First-principles data

HSE06 predicts that a Pd-for-Ir substitution in MgIrCuAl (No. 216) (1 in 8) (remark: doubtful: it includes the strain energy of another functional's geometry) has a substitution energy of -0.26 eV. PBEsol predicts that a Pd-for-Ni substitution in MoNiAl<sub>10</sub> (No. 148) (1 in 4) has a substitution energy of -0.69 eV. HSE06 gives a P-for-Ge substitution in ordered Ge<sub>0.2</sub>Si<sub>0.8</sub> (No. 88) (1 in 8) a substitution energy of 0.50 eV. HSE06 gives a Bi-for-Te substitution in Cu<sub>3</sub>VS<sub>3</sub>Te (No. 160) (1 in 4) (remark: doubtful: it includes the strain energy of another functional's geometry) a substitution energy of 2.12 eV. SevenNet-l3i5 (machine-learned potential) gives a Ga-for-B substitution in LaMn<sub>2</sub>BSi<sub>2</sub> (No. 123) (1 in 4) a substitution energy of 1.53 eV. SCAN+rVV10 gives Fe substituting for Ir in Nb2Ir2GaBi (Fdd2) (1 in 8) (remark: doubtful: it includes the strain energy of another functional's geometry) a substitution energy of 1.91 eV. PET-OMAD-S+D3(BJ) (machine-learned potential) gives Te substituting for Sb (site 4 of 6) in In5GaSb6 (Cm) (1 in 18) a substitution energy of -0.48 eV. LDA gives a W-for-Ge substitution in GeSe<sub>2</sub> (germanium diselenide) (No. 122) (1 in 10) (remark: doubtful: it includes the strain energy of another functional's geometry) a substitution energy of 1.30 eV. optB88-vdW gives Au substituting for Ag in Y2AgSn (P4/mmm) (1 in 8) (remark: doubtful: it includes the strain energy of another functional's geometry) a substitution energy of -0.79 eV. PBEsol gives a Nb-for-Ta substitution (11-fold site) in TaRuB (No. 51) (1 in 12) (remark: doubtful: the cells may differ in a second way, such as a distortion that only some of them made, so their differences needn't come from the stated change) a substitution energy of 0.07 eV. LDA predicts that a Se-for-Te substitution in Sc<sub>2</sub>AsTe (No. 166) (1 in 7) (remark: doubtful: it includes the strain energy of another functional's geometry) has a substitution energy of -0.78 eV. r2SCAN+rVV10 predicts that a Ga-for-Ge substitution in Ni<sub>5</sub>Al<sub>2</sub>Ge (No. 12) (1 in 4) (remark: doubtful: it includes the strain energy of another functional's geometry) has a substitution energy of -0.30 eV. PBEsol gives P substituting for O (site 2 of 4) in Ga2GeO5 (Pnnm) (1 in 20) a substitution energy of 5.51 eV. PBEsol gives Sn substituting for Al (next to 8 Al and 4 Zr) in ZrTi2Al5 (I4/mmm) (1 in 25) a substitution energy of 0.51 eV. r2SCAN+D3(BJ)-ATM predicts that Sb substituting for In in Pd3In (Pm-3m) (1 in 8) has a substitution energy of 0.01 eV. r2SCAN+rVV10 gives Pt substituting for Ni in Ni3In2Se2 (R-3m) (1 in 12) a substitution energy of -0.22 eV. HSE06 predicts that a Nb-for-Al substitution in AlB<sub>2</sub> (aluminum diboride) (No. 164) (1 in 18) has a substitution energy of -1.98 eV. PBEsol predicts that a Nb-for-W substitution (15-fold site) in W<sub>3</sub>CoB<sub>3</sub> (No. 63) (1 in 18) has a substitution energy of -0.69 eV. PBEsol predicts that a Te-for-S substitution (site 2 of 4) in HgZn<sub>2</sub>S<sub>3</sub> (No. 146) (1 in 24) has a substitution energy of 0.78 eV. vdW-DF3-opt1 predicts that a Hg-for-Zn substitution in La<sub>4</sub>Pt<sub>3</sub>Zn (No. 25) (1 in 4) (remark: doubtful: it includes the strain energy of another functional's geometry) has a substitution energy of -0.32 eV. N12 gives a Ge-for-As substitution in CuGa<sub>2</sub>AsSe<sub>2</sub> (No. 119) (1 in 9) a substitution energy of 1.00 eV. r2SCAN+rVV10 gives a Cr-for-Au substitution in A15 Ta<sub>3</sub>Au (No. 223) (1 in 8) a substitution energy of -0.20 eV. PET-MAD-S 1.6 (machine-learned potential) predicts that a Ge-for-As substitution in tetragonal Cu<sub>3</sub>AsS<sub>4</sub> (1 in 4) has a substitution energy of -1.21 eV. HSE06 gives a Cd-for-Tl substitution (6-fold site) in Nb<sub>2</sub>Tl<sub>5</sub>S<sub>4</sub>Cl<sub>9</sub> (No. 71) (1 in 10) (remark: doubtful: it includes the strain energy of another functional's geometry) a substitution energy of 1.54 eV.